Crystal  System  Functional  Remark  Result
decomposition of surface-bound OSiO to surface-bound SiO and oxygen adatom on Ir(111)  -  rev-vdW-DF2  not checked against measurements  reaction energy at infinite separation of the adsorbed species 0.20 eV
surface step CCHCCHO* + O* → CCHCCO* + OH* on the (101̄1) face of ruthenium  -  r²SCAN+rVV10//rev-vdW-DF2  not checked against measurements  reaction energy at infinite separation of the adsorbed species 0.46 eV
the reaction SiI3OH* → SiI2OH* + I* on Si-terminated hexagonal MoSi2(10-11)  -  r²SCAN+rVV10//rev-vdW-DF2  not checked against measurements; the surface itself rearranges  reaction energy at infinite separation of the adsorbed species -1.68 eV
amorphous HfO2 with 6.7 OH per nm²  reaction O-H* + Hf(MeCp)2Me(OMe) → O-Hf(MeCp)2Me* + MeOH (Hf(MeCp)2Me(OMe) = methoxo(methyl)bis(methylcyclopentadienyl)hafnium) at a full inhibitor layer of acetylacetone (enol) (bound by Hacac + OH* → C5H7O2* + H2O; 3.3 per nm²), less one molecule per cell,, 1.19 nm² cell  optB88-vdW//r²SCAN+rVV10  not checked against measurements; a spectator ligand has slipped on or left its metal; a surface atom is drawn up, over an unknown barrier; one patch of a glass that a learned potential made  reaction energy with the products still adsorbed, referenced to the separated reactants 0.69 eV
splitting of CHNH* into co-products CH* and NH* on the (111) face of rhodium  -  optB88-vdW//rev-vdW-DF2  not checked against measurements  reaction energy at infinite separation of the adsorbed species -0.59 eV
reaction Sc(CH3)Cp2* + H* → ScCp2* + CH4* on Al/Sc-terminated Al3Sc(111)  -  RPBE//rev-vdW-DF2  this method puts whole depositions too far uphill  reaction energy at infinite separation of the adsorbed species -0.68 eV
splitting of SiCl₃CH₃* into co-products CH₃* and SiCl₃* on the (111) face of copper  -  r²SCAN+rVV10//rev-vdW-DF2  not checked against measurements  reaction energy at infinite separation of the adsorbed species 0.22 eV
CH₃CH(ads) → CH₂CH(ads) + H(ads) on Al-terminated γ-TiAl(110)  -  rev-vdW-DF2  not checked against measurements  reaction energy at infinite separation of the adsorbed species 0.05 eV
splitting of CHCHO* into co-products HCO* and CH* on the (111) face of platinum  -  RPBE//rev-vdW-DF2  not checked against measurements  reaction energy at infinite separation of the adsorbed species -0.70 eV
GeO₂ glass  reaction Ge-O + H2O → Ge-OH + H-O of one molecule with one Ge-O bond, one representative site, d(Ge–O) = 1.75 Å, ∠Ge–O–Ge = 132°, attacked Ge bound to 4 O, leaving O to 2 Ge  PBE0-D3(BJ) on r²SCAN+rVV10 geometries  the same calculation in r2SCAN+rVV10 missed its lab check on reaction energies; a learned potential made the glass; the attacked bond doesn't fully break  reaction energy ΔE referenced to the isolated molecule and the bare glass, negative if favorable 0.30 eV
amorphous SiO₂ with 4.1×10¹⁴ OH/cm²  reaction [C4H9O3P]H* + Ru(EtCp)(dmpd) → [C4H9O3P]Ru(EtCp)* + Hdmpd (Ru(EtCp)(dmpd) = (2,4-dimethylpentadienyl)(ethylcyclopentadienyl)ruthenium) at a full inhibitor layer of butylphosphonic acid (bound by BuPO3H2 + OH* → PC4H10O3* + H2O; 3.4 per nm²), less one molecule per cell,, 1.45 nm² of surface per supercell  HSE06-D3(BJ)//r²SCAN+rVV10  not checked against measurements; one patch of a glass that a learned potential made; the slab has a lower form  reaction energy with the products still adsorbed, referenced to the separated reactants -0.91 eV; overall energy change of reaction from isolated reactants to isolated products 0.73 eV
AlN(0001) with 75% of the surface Al atoms bearing NH₂ and 25% bearing NH₃  reaction N-H* + MoCp2H2 → N-MoH2(C5H5)* + CpH (MoCp2H2 = bis(cyclopentadienyl)dihydridomolybdenum), 1.00 nm² of surface per supercell  optB88-vdW//r²SCAN+rVV10  not checked against measurements; other bonds change too; the polar slab has an unscreened field  overall energy change of reaction from isolated reactants to isolated products 0.84 eV
reaction MoO(PhMe)* → MoO* + PhMe* on Mo(110)  -  RPBE//rev-vdW-DF2  this method puts whole depositions too far uphill  reaction energy at infinite separation of the adsorbed species 0.16 eV
clean TiN(100)  reaction [C6H5N]H* + Mo(NtBu)2(NMe2)2 → [C6H5N]Mo(NtBu)2(NMe2)* + HNMe2 (Mo(NtBu)2(NMe2)2 = bis(tert-butylimido)bis(dimethylamido)molybdenum) at a full inhibitor layer of aniline (bound by aniline → C6H6N* + ½ H2; 4.5 per nm²), less one molecule per cell,, 1.78 nm² of surface per supercell  rev-vdW-DF2//r²SCAN+rVV10  not checked against measurements  overall energy change of reaction from isolated reactants to isolated products 1.79 eV
reaction cyclo[C(CH2CH3)(SiH)CHCHCHCH]* → cyclo[C(CH2CH3)(Si)CHCHCHCH]* + H* on Ni/Si-terminated NiSi(010) (axes b < a < c)  -  r²SCAN+rVV10//rev-vdW-DF2  not checked against measurements  reaction energy at infinite separation of the adsorbed species -0.10 eV
reaction Cu(hfac)2* + H* → Cu(hfac)* + Hhfac* on Al-terminated θ-CuAl2(001)  Hhfac: hexafluoroacetylacetone (enol), hfac: hexafluoroacetylacetonate  r²SCAN+rVV10//rev-vdW-DF2  this method puts whole depositions too far uphill  reaction energy at infinite separation of the adsorbed species -0.55 eV